First-principles data

Task: estimate the r²SCAN+D3(BJ) result for C6H5NTe3 (space group P21/m) (at 1 GPa).
Answer: crystal density 3.786 g/cm³, mean nearest-neighbour (NN) spacing 1.363 Å and average distance from the Te site to the atoms in its nearest-neighbour shell 2.054 Å